Ca2SBr2 (space group No. 166) was studied in derived from diffusion Monte Carlo on cohesion (with LDA's fixed nodes) and from the RPA on formation and cohesion (on r²SCAN's orbitals), where its RPA underestimation of the cohesive energy equals 0.31 eV/atom.

palmierite-type barium phosphate was studied in derived from diffusion Monte Carlo on cohesion (with LDA's fixed nodes) and from the RPA on formation and cohesion (on r²SCAN's orbitals), where its RPA underestimation of the cohesive energy equals 0.27 eV/atom.